Q: What does r2SCAN meta-GGA give for paraelectric PbBi2Nb2O9?
A: The energy spacing of the two uppermost valence bands is 0.66 eV.